Computed values

Calculations on LuCo5 (space group P6/mmm) with PET-OMat-S (machine-learned potential) yield a lowest optical phonon at the zone centre (negative if imaginary) of 69.55 cm⁻¹.
With PBE0@PBE, we obtain for ZrAl2SrO6 (space group R32) (on the lattice of BaAl2ZrO6) a theoretical smallest direct gap of 6.048 eV.
Calculations on CCl2OS (space group P2_1/c) with HSE06+D3(BJ) yield a theoretical band gap of 4.40 eV.
With PET-MAD-S 1.6+D3(BJ) (machine-learned potential), we obtain for TaNa2CsSe4 (space group I-42m) an elastic constant C44 of 4.17 GPa, a Poisson's ratio (Hill average) of 0.376, a longitudinal speed of sound in a polycrystal of 2.602 km/s, a transverse speed of sound in a polycrystal of 1.159 km/s and an elastic Debye temperature of 122.3 K.
With r2SCAN+D3(BJ), we obtain for chlorine azide (space group Cmc2_1) (at 1 GPa) a mean electron effective mass of 1.37 m_e.
With DFT (r2SCAN), we obtain for GaPd4Pt4 (space group I4/mmm) an elastic constant C33 of 270.0 GPa, an elastic constant C44 of 85.47 GPa, a Poisson's ratio (Hill average) of 0.382, a longitudinal speed of sound in a polycrystal of 4.331 km/s, a transverse speed of sound in a polycrystal of 1.894 km/s and an elastic Debye temperature of 258.9 K.
Calculations on BaRb2SiSe4 (space group I-42m) with rSCAN (remark: doubtful: it includes the strain energy of another functional's geometry) yield a formation energy of -1.30 eV/atom.
With PET-OMAD-S (machine-learned potential), we obtain for SrCu4Sb4 (space group I4/m) an elastic constant C44 of 19.48 GPa, a Poisson's ratio (Hill average) of 0.348, a longitudinal speed of sound in a polycrystal of 3.406 km/s, a transverse speed of sound in a polycrystal of 1.647 km/s and an elastic Debye temperature of 198.3 K.